Q: What does r2SCAN ΔSCF on r2SCAN+rVV10 geometries give for an Al atom (bonded to 3 Cl, and to 3 O of the surface) of intact adsorbed Al2Cl6 on hydroxylated α-Al2O3(0001), with 15.3 bridging OH per nm² (coverage 0.73 per nm²) (remark: not checked against measurements; partly dissociated, with a bond stretched by over 18%)?
A: The aluminum 2p3/2 core-electron binding energy shift (ΔCEBE) from Al bonded to 4 Cl in gaseous Al$_2$Cl$_6$ is -3.52 eV, the Al 2p3/2 binding-energy shift excluding final-state relaxation, relative to Al coordinated to 4 Cl in gaseous Al$_2$Cl$_6$ is -2.67 eV and the core-hole screening part of the Al 2p3/2 CLS relative to Al coordinated to 4 Cl in an isolated Al$_2$Cl$_6$ molecule is -0.85 eV.

Task: estimate the HSE06 ΔSCF on r2SCAN+rVV10 geometries result for a surface Al atom (bonded to 3 N, and to Cl of the adsorbate; 1.7 Å below the adsorbate-free surface's top heavy atom) beside reacted SiH2Cl2 (split into ClH2Si (on Al and F) and Cl (on Al)) on AlN(0001), with three F for every four top Al atoms (coverage 1.00 per nm²) (remark: its lab check passed, but had no case like this; the slab has an unscreened polarization field; the slab's own field lowers the top's lines by roughly 0.55 eV against the substrate's; other products may be lower).
Answer: Al 2p3/2 core-level shift with respect to the substrate line -0.19 eV